First-principles data

At the RPBE level, BaHo<sub>2</sub>ZnO<sub>5</sub> (Pnma) (remark: of the electrons alone, at long wavelengths) shows a refr. index of 2.12 and a birefringence of 0.0222.